Calculated properties

Calculations on trigonal RhAgCs2Cl6 (P-3m1, no. 164) with DD-RSH-CAM yield a theoretical band gap of 5.13 eV.
With DSH, we obtain for tetragonal HgAg2GeS4 (I-42m, no. 121) (biaxial ε∥ = -3%, (001) plane) a theoretical band gap of 1.72 eV.
Calculations on cubic SnAgLi2 (Fm-3m, no. 225) with rev-vdW-DF2 yield a theoretical band gap of 0.00 eV.
Calculations on MgZn2SSe2 (Imm2) with LDA yield a theoretical band gap of 1.54 eV.
Calculations on In2GaAlAs4 (Cm) with r2SCAN yield a theoretical band gap of 0.60 eV.
Calculations on tetragonal Ga5FeLa (P4/mmm, no. 123) with r2SCAN+rVV10 (remark: not the ground state; doubtful) yield a theoretical band gap of 0.00 eV.
Calculations on Sr5Al (R32) with HSE12 yield a theoretical band gap of 0.00 eV.
Calculations on monoclinic SiSSe (C2/m, no. 12) (biaxial ε∥ = -4.5%, (001) plane) with DD-r2SCANH yield a theoretical band gap of 4.10 eV.
Calculations on tetragonal yttrium oxytelluride (I4/mmm, no. 139) with PBEsol yield a theoretical band gap of 1.01 eV.
With PBEsol, we obtain for rhombohedral InCsC2S6 (R-3, no. 148) a theoretical band gap of 0.84 eV.
With r2SCAN+rVV10, we obtain for orthorhombic Pt2Mo (Immm, no. 71) (-0.5% strain applied along the [100] axis) a theoretical band gap of 0.00 eV.
Calculations on monoclinic ordered LaSn0.25Ge0.75 (Cm, no. 8) (biaxial ε∥ = -1%, (010) plane) with HSE06 yield a theoretical band gap of 0.00 eV.